First-principles data

Formula	System	Theory	Remark	Result
formation of CH$_{3}$O* and H* from CH$_{3}$OH* on the Ir(211) slab with Cp preadsorbed at a surface density of 1.6 nm⁻²	simulation cell of 1.82 nm² in the surface plane	harmonic transition-state theory on optB88-vdW//rev-vdW-DF2	the same calculation in rev-vdW-DF2 missed its lab check on clean surfaces' barriers; any barrier to entering the layer is left out	base-10 logarithm of the reaction probability per incident gas molecule at 300 °C, if not blocked by the layer -0.2
elementary step *N$_{2}$H$_{4}$ → 2 *NH$_{2}$ on Ru(0001) in the presence of 5.9 preadsorbed C$_{2}$H$_{5}$ species per nm²	simulation cell of 1.02 nm² in the surface plane	harmonic transition-state theory on optB88-vdW//rev-vdW-DF2	the same calculation in rev-vdW-DF2 missed its lab check on clean surfaces' barriers; any barrier to entering the layer is left out	base-10 logarithm of the reaction probability per incident gas molecule at 300 °C, if not blocked by the layer -2.2
surface reaction HCOOH_ads → COOH_ads + H_ads on Mo(110) with 1.7 × 10¹⁴ cm⁻² of preadsorbed C$_{6}$H$_{6}$	simulation cell of 1.75 nm² in the surface plane	harmonic transition-state theory on RPBE//rev-vdW-DF2	the barrier may be too high, as the path starts above the reactants' lowest state; any barrier to entering the layer is left out	base-10 logarithm of the reaction probability per incident gas molecule at 300 °C, if not blocked by the layer -0.5
Rh(acac)(CO)$_{2}$(ads) → Rh(CH$_{3}$C(O)CHC(CH$_{2}$)O)(CO)$_{2}$(ads) + H(ads) on Rh(111) at a preadsorbed CH$_{3}$ coverage of 6.4 nm⁻²	1.57 nm² cell, acac: acetylacetonate	harmonic transition-state theory on r2SCAN+rVV10//rev-vdW-DF2	the same calculation in rev-vdW-DF2 missed its lab check on clean surfaces' barriers; the barrier may be too high, as the path starts above the reactants' lowest state; any barrier to entering the layer is left out; the slab's lower magnetic state isn't used; may be too fast, as any rise to the separated fragments isn't counted	base-10 logarithm of the reaction probability per incident gas molecule at 300 °C, if not blocked by the layer 0.0
the reaction SiH2Cl2* → SiH2Cl* + Cl* on Si-terminated NbSi2(10-12) precovered with 9.1 Cl per nm²	1.53 nm² cell	harmonic transition-state theory on rev-vdW-DF2	this method missed its lab check on clean surfaces' barriers; the layer has a lower arrangement that the search missed; the surface itself rearranges; counts from the reactant's rearranged layer; the top may be too high, as its layer is in a higher form than the reactant's; the search may have missed a lower arrangement of the layer; may include a further rebuilding of the surface; any barrier to entering the layer is left out; only an estimate, as no saddle converged	base-10 logarithm of the reaction probability per incident gas molecule at 300 °C, if not blocked by the layer -17.6
reaction TiCpCl3* → Ti(cyclo[CCHCHCHCH])Cl3* + H* on Al-terminated γ-TiAl(110) precovered with 17.5 Al per nm²	simulation cell of 1.37 nm² in the surface plane	harmonic transition-state theory on optB88-vdW//rev-vdW-DF2	the same calculation in rev-vdW-DF2 missed its lab check on clean surfaces' barriers; the barrier may be too low, as DFT didn't follow the whole path; the saddle is mainly another motion than the bond's breaking; may be too fast, as any rise to the separated fragments isn't counted	log₁₀ of the surface reaction probability per collision from the gas phase at 300 °C -3.9
reaction Pt(CH2CHCH2)2* → Pt(CH2CHCH2)* + CH2CHCH2* on Si-terminated PtSi(011) (axes b < a < c) precovered with 3.8 CH2CHCH2 per nm²	simulation cell of 1.58 nm² in the surface plane	harmonic transition-state theory on RPBE//rev-vdW-DF2	the layer rearranges into a higher form than its reference, and a lower one may exist; any barrier to entering the layer is left out; no saddle, and the path may rise further; may be too fast, as any rise to the separated fragments isn't counted	base-10 logarithm of the reaction probability per incident gas molecule at 300 °C, if not blocked by the layer -2.9
reaction Co(tmeda)Cl2* → Co(tmeda)Cl* + Cl* on Si-terminated CoSi2(111) precovered with 6.1 I per nm²	1.49 nm² cell, tmeda: tetramethylethylenediamine	harmonic transition-state theory on RPBE//rev-vdW-DF2	the layer rearranges into a higher form than its reference, and a lower one may exist; the search may have missed a lower arrangement of the layer; any barrier to entering the layer is left out; no saddle, and the path may rise further; may be too fast, as any rise to the separated fragments isn't counted	base-10 logarithm of the reaction probability per incident gas molecule at 300 °C, if not blocked by the layer -35.1
SiHCl$_{3}$* → SiCl$_{3}$* + H* on Co/Si-terminated CoSi(100) with 4.3 preadsorbed PF$_{3}$ per nm²	simulation cell of 1.17 nm² in the surface plane	harmonic transition-state theory on r2SCAN+rVV10//rev-vdW-DF2	the same calculation in rev-vdW-DF2 missed its lab check on clean surfaces' barriers; the slab's lower magnetic state isn't used; may be too fast, as any rise to the separated fragments isn't counted	base-10 logarithm of the reaction probability per incident gas molecule at 300 °C, if not blocked by the layer 0.0
fragmentation of surface-bound Si$_{3}$H$_{8}$ into SiH$_{3}$SiH$_{2}$ and SiH$_{3}$ adsorbates on Si-terminated Mo$_{3}$Si(110) after preadsorption of 14.8 × 10¹⁴ F atoms/cm²	simulation cell of 1.35 nm² in the surface plane	harmonic transition-state theory on r2SCAN+rVV10//rev-vdW-DF2	the same calculation in rev-vdW-DF2 missed its lab check on clean surfaces' barriers; the layer has a lower arrangement that the search missed; the surface itself rearranges; counts from the reactant's rearranged layer; the top may be too high, as its layer is in a higher form than the reactant's; may include a further rebuilding of the surface; the barrier may be too low, as DFT didn't follow the whole path; an earlier saddle may be higher	base-10 logarithm of the reaction probability per incident gas molecule at 300 °C, if not blocked by the layer -29.2
reaction Cu(P(CH3)3)(acac)* → Cu(acac)* + P(CH3)3* on Al-terminated θ-CuAl2(001) precovered with 5.5 CH3 per nm²	1.83 nm² cell, acac: acetylacetonate	harmonic transition-state theory on optB88-vdW//rev-vdW-DF2	the same calculation in rev-vdW-DF2 missed its lab check on clean surfaces' barriers; the saddle has no imaginary mode on a rigid slab; the surface itself rearranges; the layer rearranges into a higher form than its reference, and a lower one may exist; may be too fast, as any rise to the separated fragments isn't counted; further bonds break past the saddle	base-10 logarithm of the reaction probability per incident gas molecule at 300 °C, if not blocked by the layer 0.0